Simulation summary

Q: What does MS-B86bl give for Hf4CO in Pmm2 (remark: doubtful: it includes the strain energy of another functional's geometry)?
A: The energy relative to the I41md ordering is 9.476 meV per atom.

Task: estimate the MS-B86bl result for Zr4NO in Cmmm (remark: doubtful: it includes the strain energy of another functional's geometry).
Answer: energy relative to the I41md ordering -5.274 meV per atom